crystal, space group, system, method, long-time d-shell moment in the paramagnet (maximum over sites) [μ_B], largest instantaneous d-shell magnetic moment [μ_B], quasi-particle mass in units of the bare band mass
Zr3CrAl3Si2, P-62m, -, PBEsol+DMFT, 1.802, 2.647, 2.425
TiAl2, Cmmm, +4.5% shear strain between [001] and [010], PBEsol+DMFT, 0.135, 1.649, 1.155